optB88-vdW run on wurtzite silicon carbide (remark: doubtful: it includes the strain energy of another functional's geometry) finished: energy relative to the R3m structure = 6.08 meV/atom